We ran r²SCAN on Y3SbAs2 (Immm) (remark: doubtful: it includes the strain energy of another functional's geometry) and found that its E_f is -1.67 eV per atom. When a (100)-oriented film of ZrO2 (zirconium oxide) (with a thickness of about 10 Å) is calculated with PBE, the electron affinity is 3.71 eV.